r2SCAN predicts that the Al–S complex (Al_Ge–S_Ge) in germanium-I (defect charge +1, lattice constants taken from experiment) (remark: such values missed their lab check; one k-point can split like atoms by about 0.3 eV) has a germanium 2p initial-state chemical shift in binding energy, referenced to the perfect lattice and averaged over the 3 atoms in the lower-valued of 2 distinct sets lying 3.1 Å from the centre of the defect of -0.25 eV, a mean Ge 2p BE shift vs. defect-free bulk in the initial-state approximation (3 atoms 3.1 Å from the defect centre, higher-valued of 2 groups at this distance) of 1.05 eV, an initial-state Ge 2p BE shift vs. pristine bulk (one atom at 4.2 Å from the defect center, lower-valued of 2 distinct environments there) of 0.09 eV, a mean Ge 2p BE shift vs. defect-free bulk in the initial-state approximation (6 atoms 4.2 Å from the defect centre, higher-valued of 2 groups at this distance) of 0.29 eV and a Ge 2p core-electron binding energy shift ΔCEBE referenced to defect-free bulk (initial-state model, mean of 3 atoms at a distance of 5.0 Å from the defect centre) of 0.32 eV. r2SCAN predicts that the F–vacancy complex (F_O–Vac_Ge) in α-quartz germanium dioxide (q = -3) (remark: such values missed their lab check; an unsure alignment) has a ΔE_B(Ge 2p) w.r.t. perfect bulk (initial-state approx., 1 atom, 4.4 Å from defect center) of -1.91 eV, a ΔE_B(Ge 2p) w.r.t. perfect bulk (initial-state approx., 1 atom, 4.5 Å from defect center) of -1.91 eV, a ΔE_B(O 1s) w.r.t. perfect bulk (initial-state approx., 1 atom, 4.5 Å from defect center) of -2.02 eV, a ΔE_B(O 1s) w.r.t. perfect bulk (initial-state approx., 1 atom, 4.6 Å from defect center) of -1.96 eV, an initial-state O 1s core-level binding energy shift relative to pristine bulk for an atom 4.8 Å from the defect center (3rd highest value among 3 inequivalent site types at that distance) of -2.30 eV and an initial-state ΔE_B(O 1s) w.r.t. perfect crystal (one atom at r = 4.8 Å from defect center, 2nd highest value of 3 site types at this r) of -2.13 eV.